With r2SCAN+D3(BJ), we obtain for the (110) face of AuNaC2 (space group P4/mmm) (d_slab = 10.5 Å) an electron affinity of 3.94 eV. Calculations on Sc6FeSe2 (space group P-62m) with DFT (LDA) (remark: doubtful: it includes the strain energy of another functional's geometry) yield a formation energy of -0.85 eV/atom.